HSE06-D3(BJ)//r2SCAN+rVV10 gives the reaction O-H* + O-ZnMe* → (O)2Zn* + CH4 (later ligand exchange; following O-H* + ZnMe2 → O-ZnMe* + CH4; the grafted Zn is bonded to one O of the surface) on a-SiO2 surface, OH coverage 4.1 nm⁻² (lateral cell area of 1.45 nm²) (remark: not checked against measurements; may be largely strain; one patch of a glass that a learned potential made) a reaction energy to the separated products of 0.13 eV, an energy of reaction to the adsorbed products (desorption not included) of -0.02 eV and a desorption energy E_des (gaseous product) of 0.15 eV. HSE06 ΔSCF on r2SCAN+rVV10 geometries gives an F atom (bonded to Xe, and to In of the surface) of intact adsorbed XeF2 on pristine am-InGaZnO4 surface (surface coverage 0.86 nm⁻²) (remark: not checked against measurements; one small patch, and a learned potential made the glass; at best metastable, as a reacted form is lower; less sure, as electrons probably drifted into a level that the hole pulls down) a F 1s CLS vs. Xe-bonded F in gas-phase XeF2 of -0.02 eV.